[hybrid DFT (HSE06)] β-Si3N4 in #176, Zr substitutional on Si, charge-neutral (remark: its small supercell probably lowers the symmetry): distance between Zr and its 3 nearest N neighbours = 1.99 Å, harmonic zirconium–nitrogen stretch constant for the 3 closest nitrogen atoms = 18.2 eV/Å², Zr–N distance (4th nearest N atom) = 2.01 Å, spring constant along the line from zirconium to the 4th closest nitrogen atom = 16.1 eV/Å²
[hybrid DFT (HSE06)] wurtzite AlN in #186, Zr substitutional on Al, in the q = +1 charge state: distance between Zr and its 3 nearest N neighbours = 2.02 Å, harmonic zirconium–nitrogen stretch constant for the 3 closest nitrogen atoms = 15.3 eV/Å², Zr–N distance (4th nearest N atom) = 2.06 Å, spring constant along the line from zirconium to the 4th closest nitrogen atom = 12.0 eV/Å²